| Formula | Case | Functional | Remark | E − E(bulk R3̄c corundum + free H₂O) at 0 K [meV per cation] | Energy of the crystal that it was cut from relative to the bulk α (corundum, R-3c) phase [meV per cation] |
|---|---|---|---|---|---|
| a free-standing (001) film of 6 cation layers cut from θ (C2/m) Al2O3 | indexed on a 11.8 × 2.9 × 5.6 Å cell, 2×1 cell, with 1 H2O taken up on each face per 34 Å² cell | one-shot HSE06 on r²SCAN+rVV10 orbitals and geometries | not checked against measurements | 186.0 | 45.1 |